Simulation summary

With r2SCAN+rVV10, we obtain for an NbOI2-type monolayer of NbOBr2 (at +4% biaxial strain, uniform polarization reversal at fixed lattice) (remark: not checked against measurements) a switching barrier of 170.38 meV per 8-atom cell. With PBEsol, we obtain for the NbOI2-type NbOCl2 monolayer (at +2% strain along the halogen-bridged axis with the other axis held, uniform polarization reversal at fixed lattice) (remark: not checked against measurements) a switching barrier of 17.63 meV per 8-atom cell. With r2SCAN+rVV10, we obtain for monolayer NbOI2 in the NbOI2-type structure (uniform polarization reversal at fixed lattice) (remark: not checked against measurements) a switching barrier of 11.22 meV per 8-atom cell.